crystal	symmetry	system	theory	remark	result
A-type lanthana	-	substitutional yttrium on the lanthanum site next to a vacancy on the oxygen sublattice, charge +1, spin 1/2, on the O site with 6 La at a mean 2.73 Å, about Cs symmetry, nucleus: Y with 6 O at 2.19 to 2.61 Å, part of the defect, 3.97 Å from the atom with the most spin	r2SCAN on HSE06 geometries	-	net unpaired spin inside the atomic Voronoi polyhedron 0.105 electrons
rutile stannic oxide	P4$_2$/mnm	substitutional cobalt on the tin site, charge +1, spin 1, about C2v symmetry, nucleus: Co with 6 O at 1.81 to 1.99 Å, part of the defect and with the most spin	DD-PBE0 on HSE06 geometries	the ground state is unsure	net unpaired spin inside the atomic Voronoi polyhedron 0.992 electrons
a-As$_2$Se$_3$	-	reaction As-Se + H2 → As-H + H-Se of one molecule with one As-Se bond, at one 2.46 Å bond picked as typical, with the attacked As bonded to 3 Se, and the leaving Se to 1 Se and 1 As at an angle of 108° to the bond	r2SCAN+rVV10	this method missed its lab check on reaction energies; a learned potential made the glass	ΔE$_{rxn}$ (vs. free molecule + empty glass, negative = favourable) 0.34 eV
amorphous mixed oxide of indium, gallium and zinc in the atomic proportions 3:1:1	-	O atom (bonded to 2 In and 1 Ga at 1.93 to 2.19 Å), no defects, quench #7	HSE06 on r2SCAN geometries	such values missed their lab check; a learned potential made the glass	¹⁷O QCC (C_Q) 4.57 MHz
SiC	F-43m	interstitial H at the C core of the 90° Shockley partial, Burgers vector 1/6⟨112⟩, line along ⟨110⟩, glide plane (111), core structure: glide set, with the double-period reconstruction, one defect per 12.3 Å of line	HSE06 on r2SCAN geometries	the same calculation in r2SCAN missed its lab check in Si	E$_b$ to the dislocation (E$_b$ > 0 attractive), E$_F$ − E$_{VBM}$ = 0.55 eV 1.22 eV; E$_b$ to the dislocation (E$_b$ > 0 attractive), E$_F$ − E$_{VBM}$ = 2.23 eV 1.54 eV
zinc-blende gallium(III) phosphide	F$\bar{4}$3m	substitutional rhenium on the gallium site	hybrid DFT (HSE06)	-	luminescence band width at 300 K for capture of a hole by the defect with charge -1 0.29 eV
amorphous InGaZnO4 (cooled at 3 K/ps)	-	O atom (neighbours Ga at 1.80 Å (which has 2 O), Ga at 1.87 Å (4 O), In at 2.24 Å (6 O); 2.74 Å from the defect) at an O vacancy holding one H (charge 0; as H on metal; the missing O was bonded to 2 In and 1 Ga; nearest metals Ga at 1.7 Å, In at 2.0 Å, In at 2.4 Å, Ga at 3.3 Å and Zn at 3.4 Å)	HSE06 on r2SCAN geometries	a learned potential made the glass; it may ionize in a larger cell; this form is never the stable one in HSE06	l = 0 component of the spin population in the atom's PAW augmentation sphere 0.002 electrons; p-orbital spin population in the atom's PAW sphere 0.054 electrons
cubic SrTiO3	Pm-3m	Ca on Ti's site	DD-RSH-CAM	-	(0/2-) charge transition level above the VBM 1.29 eV; (0/2-) charge transition level below the CBM 2.98 eV
CH$_3$CH$_2$OH* dissociation to CH$_3$CHOH* + H* on F/Ru(0001) with 11.8 F atoms/nm²	-	slab area 1.02 × 10⁻¹⁴ cm² per cell	optB88-vdW//rev-vdW-DF2	the same calculation in rev-vdW-DF2 missed its lab check on clean surfaces' barriers; any barrier to entering the layer is left out	energy of the activated complex relative to the reactant in the gas phase 0.27 eV
monoclinic zirconium dioxide	-	substitutional lanthanum on the zirconium site next to substitutional niobium on the zirconium site, lowest-energy configuration for each charge state	hybrid DFT (HSE06)	the pair may not be bound; the supercell may bias an open shell's anisotropy; it may have changed its form; not checked against measurements	ε(-1/-2) − E$_{VBM}$ at -2% biaxial (001) strain 4.851 eV
gas-phase ligand-exchange reaction ReF$_6$ + AlH$_3$ → ReHF$_5$ + AlH$_2$F	-	-	PW6B95-D3(BJ)//ωB97X-D3(BJ)	not checked against measurements; strong spin-orbit coupling is left out	reaction enthalpy ΔH$_r$ (298 K) -102.0 kJ/mol
the gas-phase ion-pair formation e⁻ + MoOCl(NMe2) → MoOCl⁻ + NMe2⁺ (rearranged) + e⁻	-	-	B2GP-PLYP-D3(BJ)//ωB97X-D3(BJ)	not checked against measurements; a ground state's spin is unsure	thermodynamic threshold (T = 0 K) 7.77 eV
gas-phase dissociation Y(NH2)(OiPr)2⁺ → Y(OiPr)2 + NH2⁺	-	-	ωB97M-V//ωB97X-D3(BJ)	not checked against measurements	dissociation energy D_0 7.27 eV
amorphous In-Zn oxide (In:Zn = 1:5)	-	O atom (bonded to 1 In and 3 Zn at 1.98 to 2.44 Å), defect-free, quenched sample 6	HSE06 on r2SCAN geometries	such values missed their lab check; a learned potential made the glass; the sign means little, as η is near 1	¹⁷O QCC (C_Q) -2.39 MHz
gaseous Ga(SiH3)2	-	name: bis(silyl)gallium	binary-encounter-Bethe (BEB) theory on G0W0 levels//ωB97X-D3(BJ)	not checked against measurements	electron-impact TICS at 50 eV 13.5 Å²; electron-impact TICS at 70 eV 13.4 Å²; electron-impact TICS at 100 eV 12.4 Å²; electron-impact TICS at 200 eV 9.28 Å²; electron-impact TICS at 500 eV 5.36 Å²; electron-impact TICS at 1000 eV 3.28 Å²
amorphous mixed oxide of indium, gallium and zinc in the atomic proportions 1:2:1	-	In atom (bonded to 6 O; 3.61 Å from the defect) at interstitial H (charge -1; as a hydroxyl; nearest metals Ga at 2.2 Å, Zn at 2.4 Å, Zn at 2.5 Å, Ga at 2.5 Å and Zn at 2.6 Å)	HSE06 on r2SCAN geometries	such values missed their lab check, which had only other elements; a learned potential made the glass; metals trap two of the electrons, and in HSE06 such forms are almost never as stable as charge +1; includes a lasting rearrangement of the glass	QCC C_Q for In-115 93 MHz